At the LMBJ level, ClLaSe in Pmmn shows a hole mass (harmonic mean over directions) of 0.816 m_e.
According to PBEsol, CuV₂Zn in Ama2 has a volume of 12.9 Å³ per atom.